Calculated properties

Calculations on the complex formed by C substituting for N and C substituting for N in AlN (charge -1, spin 1/2, about Cs symmetry, nucleus: N with 4 Al at 1.88 to 1.92 Å, 3.08 Å from the atom with the most spin, mean of 2 alike) with hybrid DFT (HSE06) yield a ¹⁴N isotropic hyperfine coupling constant of 3.73 MHz, a ¹⁴N anisotropic hyperfine constant b (A∥ = a + 2b) of 1.28 MHz, a CQ(¹⁴N) of -0.06 MHz, a local spin population from Voronoi analysis of 0.023 electrons, a spin-up minus spin-down s occupation in the atom's PAW sphere of 0.002 electrons and a p contribution to the site's PAW-sphere spin magnetisation of 0.016 electrons.